| Compound | Theory | Remark | Binding energy at the most stable site, relative to the free atom (positive = bound) [eV] | Energy of the transition state for crossing the sheet, with the free atom as zero [eV] | Energy of the lowest-energy site referenced to the adatom on the pristine sheet [eV] | Energy of the penetration transition state referenced to the adatom on the pristine sheet [eV] |
|---|---|---|---|---|---|---|
| one In atom on free-standing monolayer 1H-MoTe2 with one Te vacancy in the upper face | HSE06+rVV10 on r²SCAN+rVV10 geometries | the same calculation in r2SCAN+rVV10 missed its lab check | 3.32 | 0.61 | -1.87 | 2.06 |